HSE06 hybrid DFT run on MgZn3S3Te (P3m1, trigonal), +1.5% uniaxial strain along [11-20] finished: theoretical band gap = 1.30 eV
PET-OMat-S (machine-learned potential) run on intermetallic TiW (Cmmm, orthorhombic), +2% biaxial strain in the (001) plane finished: lowest q = 0 optical phonon frequency ν_opt (minus sign if imaginary) = 146.5 cm-1